DFT results

* CH₃CH₂I(ads) → C₂H₅(ads) + I(ads) on Mo(110) at a PhEt precoverage of 1.7 nm⁻², 1.75 nm² cell, PhEt: ethylbenzene: rev-vdW-DF2 (remark: this method missed its lab check on clean surfaces' barriers; a structure isn't fully relaxed; the search may have missed a lower arrangement of the layer; the clean surface's cell may differ in width) difference in gas-referenced transition-state energy between the covered and clean surfaces (covered − clean) 0.18 eV
* a-GaZnO (Ga:Zn = 5:1), O atom (bonded to 3 Ga; 3.79 Å from the defect) at an O vacancy holding two H (charge +2; as one H on metal and a hydroxyl; the missing O was bonded to 3 Ga; nearest metals Ga at 1.6 Å, Ga at 2.6 Å, Ga at 3.0 Å, Ga at 3.3 Å and Ga at 3.3 Å): r2SCAN (remark: such values missed their lab check; a learned potential made the glass) electric quadrupole coupling constant C_Q of the O-17 nucleus 5.01 MHz, η (EFG) 0.23
* wurtzite GaN, In_Ga-B_Ga associate, charge +1, spin 1/2, about C1 symmetry, nucleus: In with 4 N at 2.09 to 2.16 Å, part of the defect, 3.83 Å from the atom with the most spin: HSE06 (remark: the isotropic part lacks core polarization) indium-115 isotropic HFC constant -2.89 MHz, anisotropic ¹¹⁵In hyperfine interaction constant b (A∥ = a + 2b) 0.33 MHz
* a-InGaO (In:Ga = 1:1), Ga atom (bonded to 4 O; 2.51 Å from the defect) at an O vacancy (charge +2; the missing O was bonded to 3 In and 1 Ga; nearest metals In at 2.4 Å, In at 2.4 Å, Ga at 2.5 Å, In at 2.6 Å and Ga at 3.1 Å): LAK on r2SCAN geometries (remark: such values missed their lab check; a learned potential made the glass; includes a lasting rearrangement of the glass) ⁷¹Ga C_Q -13.4 MHz
* Si₀.₅Ge₀.₅(100), with OH on each dimer's Si and H on its Ge, on alternate sides of the row, band of the Si-O stretch of O bonded to Hf and Si (mixed with the Hf-O stretch of O bonded to Hf and Si; one mode per cell) at the reacting site after the step O-H* + HfCl4 → O-HfCl3* + HCl, lateral cell size 1.2 nm²: r2SCAN+rVV10 (remark: not checked against measurements; one random arrangement of the alloy; the product may have lower forms) IR intensity per cell from the dynamic dipole normal to the surface 300 km/mol
* AlN (P63mc) with Se on 1.39% of the N sites (6.7×10²⁰ cm⁻³), periodic array of neutral dopants, at the undoped r2SCAN lattice, site symmetry m, no spin-orbit coupling: TASK on r2SCAN geometries (remark: not checked against measurements) lowest majority-spin CBM sublevel shift (doped minus undoped) -1.624 eV, spectral weight of the lowest-energy component of the split conduction band edge Ec for majority-spin electrons 8 %, energy change from undoped to doped crystal for the second-lowest majority-spin sublevel of the conduction band minimum 0.070 eV, SW of the second-lowest conduction-band-edge sublevel, majority spin 86 %
* wurtzite AlN (P6₃mc), Ge_Al-C_N associate, charge +1, spin 1/2, about Cs symmetry, nucleus: Ge with 3 N at 1.88 to 1.89 Å and 1 C at 1.89 Å, part of the defect, 1.89 Å from the atom with the most spin: DD-PBE0 on HSE06 geometries e²qQ/h of ⁷³Ge 38.4 MHz, spin density integrated over the atom's Voronoi cell -0.001 electrons
* loss of one H atom from adsorbed CH₃C(CH)O to the Al/Ru-terminated RuAl(110) surface, leaving CH₂C(CH)O* and H*: rev-vdW-DF2 (remark: not checked against measurements) reaction energy for separately adsorbed reactants and products -0.03 eV
* HfO₂/SiO₂ dielectric stack on the (001) surface of Si₀.₇₅Ge₀.₂₅ constrained in plane to the Si lattice constant, O atom (bonded to 2 Si at 1.67 Å with an angle of 158°; 1.3 Å from the defect's centre; 0.4 Å into the Si0.75Ge0.25 from the Si0.75Ge0.25/SiO2 interface at the channel's upper face) at a Si vacancy (charge -1; spin moment 1 μB; 1.7 Å into the Si0.75Ge0.25 from the Si0.75Ge0.25/SiO2 interface at the channel's upper face) in a stack: PBEsol ΔSCF on HSE06 geometries (remark: atoms' shifts narrowly missed their lab check; one small model of the interface; the alloy is an ordered stand-in; the mean of any spin-split line; atoms move off their sites) defect-induced shift in the O 1s binding energy of the same atom -0.41 eV
* bare m-HfO₂(-111) surface, C atom (in C3H5O2; bonded to 2 H and 2 C) of reacted EtCOOH (split into C3H5O2 (on Hf) and H (on O)), adsorption density 0.76 nm⁻²: r2SCAN ΔSCF on r2SCAN+rVV10 geometries (remark: its lab check passed, but had no case like this; other products may be lower) EB(C 1s) (adsorbate-free surface E_vac = 0, calibrated to one experimental line) 290.49 eV
* non-crystalline In₂O₃, H atom (of a hydroxyl; nearest O at 0.980 and 1.86 Å; its O has In at 2.22 Å (which has 5 O), In at 2.30 Å (6 O), In at 2.38 Å (6 O)) at interstitial H (charge +1; as a hydroxyl; nearest metals In at 2.4 Å, In at 2.6 Å, In at 2.7 Å, In at 2.9 Å and In at 3.0 Å): r2SCAN (remark: such values missed their lab check, which had only other elements; a learned potential made the glass) ²H QCC (C_Q) 0.251 MHz, η (EFG) 0.01
* interstitial Ni in organosilicate glass (SiCOH) where methyl groups number one-third of the Si atoms, charge state 0, averaged over the lowest-energy site in each cell: r2SCAN+rVV10 on r2SCAN geometries (remark: not checked against measurements; the glass is a bond-switching model) formation energy in the Ni-rich limit (bulk Ni reference) 2.97 eV, solution energy referenced to the isolated Ni atom -1.88 eV